Calculations on jeppeite (potassium hexatitanate) (C2/m) with DFT-r2SCAN yield a mean vibrational wavenumber of the K sublattice of 130 cm⁻¹, a mean vibrational wavenumber of the Ti sublattice of 319 cm⁻¹ and a mean vibrational wavenumber of the O sublattice of 431 cm⁻¹.
With DFT-r2SCAN, we obtain for Ti$_3$SnC$_2$ MAX phase (P6$_3$/mmc) a plasma energy ħω_p of 4.0 eV, a root mean square electron velocity on the Fermi surface of 0.48 ×10⁶ m/s, a logarithmic moment ω$_{ln}$ of the Eliashberg function of 34 meV, a coupling-weighted RMS phonon energy of 44 meV, an EPC constant λ × second moment of the phonon energy ⟨ω²⟩ of 490 meV² and a phonon energy ħω where cumulative λ(ω) reaches λ/2 of 34 meV.
Calculations on B$_6$As (boron subarsenide) (R$\bar{3}$m) with DFT-r2SCAN yield an rms displacement of B along c at 298 K of 0.058 Å, a root mean square atomic displacement (B, ⊥ c, 298 K) of 0.058 Å, an rms displacement of As along c at 298 K of 0.055 Å and a root mean square atomic displacement (As, ⊥ c, 298 K) of 0.046 Å.
Calculations on CuScS$_2$ (P3m1) (T = 300 K) with DFT-r2SCAN yield a phonon thermal conductivity in the a direction inside one 100 nm grain of 3.0 W m-1 K-1, a phonon thermal conductivity in the b direction inside one 100 nm grain of 3.0 W m-1 K-1 and a c-axis κ$_{ph}$ within one 100 nm crystallite of 1.7 W m-1 K-1.